Computed values

Sn$_{2}$PbSiO$_{8}$ (C2/m, #12), on the lattice of Sn2GeSiO8 by DFT-r2SCAN -> mean nearest-neighbour (NN) spacing 1.850 Å, mean bond length between the Pb site and its 6 nearest neighbours 2.087 Å
PbSn5Se6 (C2/m), +2.4% shear strain between [001] and [010] by DFT-r2SCAN -> mean nearest-neighbour (NN) spacing 2.981 Å, d$_{min}$(Pb–first shell) 3.046 Å, longest Pb–X distance (X = first-shell neighbor) 3.088 Å
LaCuSb (P-6m2), on the lattice of LaPtSb by DFT-r2SCAN -> mean nearest-neighbour (NN) spacing 2.887 Å, mean bond length between the Cu site and its 3 nearest neighbours 2.636 Å
BaTiO$_{3}$ (Amm2, #38), +3% shear strain between [010] and [001] by DFT-r2SCAN -> mean nearest-neighbour (NN) spacing 2.061 Å, d$_{min}$(Ba–first shell) 2.773 Å, longest Ba–X distance (X = first-shell neighbor) 2.976 Å